Computed values

Within PBE, a (112̄0)-oriented surface of CaZrBi₂ (R3̄m, no. 166) (film thickness 6.5 Å) is found to have an electron work function of 3.81 eV.
Within LDA, a neutral vacant O site in alpha-quartz SiO₂ (supercell size: 27 atoms, chemical potential limit: Si-rich) (remark: doubtful: it includes the strain energy of another functional's geometry) is found to have an E_form of 1.23 eV.
A (0001)-oriented surface of ReFe₃ (P6₃/mmc, no. 194) (film thickness 10.0 Å) was studied in PBEsol (remark: doubtful), where its mean nearest-neighbour (NN) spacing equals 2.410 Å, its slab thickness between the outermost nuclei equals 7.889 Å and its minimum interatomic distance equals 2.393 Å.
A (101̄0)-oriented film of AlN (≈14 Å thick, Al → In substitution at the outermost Al sites) was studied in PW91, where its IP equals 4.74 eV.
Mg₂CdZnTe₄ (P3m1, no. 156) was studied in PBEsol, where its computed largest eigenvalue gap in the neighborhood of the Fermi level equals 1.042 eV and its computed energy of the lowest unoccupied state relative to the highest occupied state equals 1.042 eV.
Pt substituting for Ni in PdNiGeSi (P21) (1 in 8) was studied in r²SCAN, where its substitution energy equals -0.27 eV.
A free-standing 2D crystal of NbO₂ (P6₃/mmc, no. 194) (N = 2 layers) was studied in PBE+D3(BJ), where its cleaving energy equals 0.47 J m⁻².
CdCl₂ (P4̄m2, no. 115) was studied in PBE+D3(BJ), where its CBM effective mass equals 0.38 m_0.